Compound; Symmetry; System; Method; Remark; Result
Mg-Fe-Ga compound Mg2FeGa3; P63/mmc, #194; (10-10) surface, 13.5-Å-thick slab; HSE03; -; computed bandgap energy 0.00 eV
Mg-V-Rh compound Mg3VRh4; R-3m, #166; (10-10) surface, 6.2-Å-thick slab; r²SCAN; -; "mean nearest-neighbor separation 2.484 Å; distance between the top and bottom atomic planes of the slab 5.655 Å; shortest interatomic distance d_min 2.249 Å"
SrAl2H2; P-3m1; (11-20) surface, 11.3 Å film; r²SCAN; -; work function φ 3.85 eV
A15 V3Sn; Pm-3n; Ir substituting for V, 1 in 24; r2SCAN+SOC; -; N(E) within ~0.4 eV of E_F 1.053 states/eV per atom
Pt4S4Se3Te; P3m1, #156; neutral sulfur vacancy (V(S)) (site 4 of 4), cell size N_atoms = 36; HSE06; -; N(E) within ~0.4 eV of E_F 0.124 states/eV per atom
titanium tantalum niobium carbide Ti3Ta4NbC4; P3m1, #156; -; r²SCAN; -; "unit cell dimension a 3.092 Å; c 19.73 Å"
Ir-Co-Al compound Ir5CoAl4; P4/mmm, #123; (110) surface, 6.3-Å-thick slab; HSE06; -; computed bandgap energy 0.00 eV
lanthanum iron aluminum oxide LaFeAl2O6; R3, #146; neutral iron antisite on the aluminum site (Fe(Al)) (site 2 of 2), relative to the pure elements, supercell of 40 atoms; LDA; "not the ground state; doubtful: it includes the strain energy of another functional's geometry"; defect formation energy 4.90 eV